Simulation summary

compound & space group & method & atomic volume [Å3/atom] \\
\hline
orthorhombic ZnPt3La2 & No. 69 & r2SCAN & 22.6 \\